| Compound | Space group | Case | Theory | Remark | Result |
|---|---|---|---|---|---|
| Al5InP2As4 | P3m1 | -1% uniaxial strain along [1-100] | DFT (PBEsol) | - | directional harmonic mean hole mass ⟨1/m_h*⟩⁻¹ 0.269 m_e; total energy per atom referenced to zero strain 0.752 meV/atom; uniaxial stress (tension positive) -1.035 GPa |
| rhombohedral Al4C3 | R-3m | +3.6% shear strain between [1-100] and [11-20] | mBJ | - | directional harmonic mean hole mass ⟨1/m_h*⟩⁻¹ 0.745 m_e |
| Mg2Zn2SiGeO8 | Cm | - | TPSS | doubtful | directional harmonic mean hole mass ⟨1/m_h*⟩⁻¹ 3.366 m_e |
| SnGe6Se3Te4 | R3m, #160 | - | r2SCAN meta-GGA | doubtful: the gap is so narrow that the bands may be inverted | directional harmonic mean hole mass ⟨1/m_h*⟩⁻¹ 1.209 m_e |
| Ba3SnTe4 | Pmm2 | - | GLLB-SC | - | directional harmonic mean hole mass ⟨1/m_h*⟩⁻¹ 0.592 m_e |
| ZnInGaSe3Te | P1, #1 | P1 ordering, 67% unlike pairs | DFT (PBEsol) | - | directional harmonic mean hole mass ⟨1/m_h*⟩⁻¹ 0.234 m_e; ΔE relative to the P1 ordered structure (100% unlike pairs) 5.615 meV/atom |
| C3H3IN2O3 | P21/m | - | DFT-LDA | doubtful | directional harmonic mean hole mass ⟨1/m_h*⟩⁻¹ 2.173 m_e |
| LaCaPS | R-3m | - | DFT (PBEsol) | - | directional harmonic mean hole mass ⟨1/m_h*⟩⁻¹ 1.035 m_e; Hill shear modulus 17.56 GPa; aggregate Young's modulus Y (VRH) 47.93 GPa; elastic stiffness constant C11 86.20 GPa; elastic stiffness constant C12 65.28 GPa |
| Mg2Cd4Se2S3Te | Cm | +3.6% shear strain between [100] and [010] | DFT (PBEsol) | - | directional harmonic mean hole mass ⟨1/m_h*⟩⁻¹ 0.367 m_e; total energy per atom referenced to zero strain 1.967 meV/atom; shear component of the stress tensor 0.658 GPa |
| C6H6N2O2Te | P-1, #2 | (001) plane strained biaxially by +2%, remaining dimensions unchanged | r²SCAN+D3(BJ) | - | directional harmonic mean hole mass ⟨1/m_h*⟩⁻¹ 2.432 m_e |
| HfO2 (hafnium oxide) | Pmn21, #31 | [100], [010] shear strain component = +2.25% | DFT-LDA | doubtful | directional harmonic mean hole mass ⟨1/m_h*⟩⁻¹ 3.327 m_e |
| InGa6P5As2 | R3m, #160 | - | DFT (PBEsol) | - | directional harmonic mean hole mass ⟨1/m_h*⟩⁻¹ 0.215 m_e |
| BaCdGeS4 | P21/m, #11 | - | mBJ | - | directional harmonic mean hole mass ⟨1/m_h*⟩⁻¹ 1.197 m_e; median photon energy of the optical transitions 6.904 eV |
| HgPb4Se5 (mercury lead selenide) | R-3m, #166 | - | r2SCAN meta-GGA | - | directional harmonic mean hole mass ⟨1/m_h*⟩⁻¹ 0.345 m_e |
| C6H3F3 | C2/c, #15 | at 1 GPa | r²SCAN+D3(BJ) | doubtful | directional harmonic mean hole mass ⟨1/m_h*⟩⁻¹ 4.312 m_e |
| CaB2O4 | Cccm, #66 | - | r²SCAN-L | doubtful | directional harmonic mean hole mass ⟨1/m_h*⟩⁻¹ 1.438 m_e |
| C3H5N3O8 | Cmc21 | - | HSE06+D3(BJ) | doubtful | directional harmonic mean hole mass ⟨1/m_h*⟩⁻¹ 4.571 m_e |
| Ta2SnO6 | C2/c | - | GLLB-SC | - | directional harmonic mean hole mass ⟨1/m_h*⟩⁻¹ 1.327 m_e |
| H3CdSBr3 | P1 | on the lattice of H3CdSI3 | r²SCAN+D3(BJ) | doubtful | directional harmonic mean hole mass ⟨1/m_h*⟩⁻¹ 1.993 m_e |
| Hg3GeO4 | P1, #1 | - | r²SCAN+D3(BJ) | doubtful | directional harmonic mean hole mass ⟨1/m_h*⟩⁻¹ 1.149 m_e |
| P4SO6 | P21/c | at 3 GPa | rVV10 | - | directional harmonic mean hole mass ⟨1/m_h*⟩⁻¹ 0.696 m_e |
| C8H7ClO2Ru | P-1, #2 | at 2 GPa | rVV10 | doubtful | directional harmonic mean hole mass ⟨1/m_h*⟩⁻¹ 3.826 m_e |
| CF4 phase II | - | at 3 GPa | PBEsol+D3(BJ) | doubtful | directional harmonic mean hole mass ⟨1/m_h*⟩⁻¹ 5.629 m_e |
| hexagonal La2O3 | P-3m1 | +4.5% shear strain between [1-100] and [0001] | HSE06 hybrid DFT | doubtful | directional harmonic mean hole mass ⟨1/m_h*⟩⁻¹ 1.523 m_e |
| C6H8O4 | P1, #1 | - | DFT-LDA | - | directional harmonic mean hole mass ⟨1/m_h*⟩⁻¹ 4.537 m_e |
| ordered Hf0.5Ti0.5MoO5 | P-1, #2 | ε_[001] = +0.8%, uniaxial | r²SCAN+rVV10 | doubtful | directional harmonic mean hole mass ⟨1/m_h*⟩⁻¹ 0.664 m_e |
| In3IrO6 (indium iridium oxide) | R-3, #148 | - | r2SCAN meta-GGA | doubtful: the gap is so narrow that the bands may be inverted | directional harmonic mean hole mass ⟨1/m_h*⟩⁻¹ 2.062 m_e |
| CuPS3 | P42/mnm, #136 | at 4 GPa | r2SCAN meta-GGA | - | directional harmonic mean hole mass ⟨1/m_h*⟩⁻¹ 1.348 m_e |
| β-TeO2 | Pbca, #61 | ε_[001] = +1.6%, uniaxial | r²SCAN+D3(BJ) | - | directional harmonic mean hole mass ⟨1/m_h*⟩⁻¹ 0.843 m_e |
| ordered Ga0.8Al0.2As0.6Sb0.4 | Imm2, #44 | at 0.5 GPa | r2SCAN meta-GGA | - | directional harmonic mean hole mass ⟨1/m_h*⟩⁻¹ 0.117 m_e |
| TaFeSb (tantalum iron antimonide) | P63mc, #186 | - | r2SCAN meta-GGA | doubtful | directional harmonic mean hole mass ⟨1/m_h*⟩⁻¹ 0.300 m_e |
| C6H10Se6 | C2, #5 | at 6 GPa | r²SCAN+D4 | - | directional harmonic mean hole mass ⟨1/m_h*⟩⁻¹ 2.340 m_e |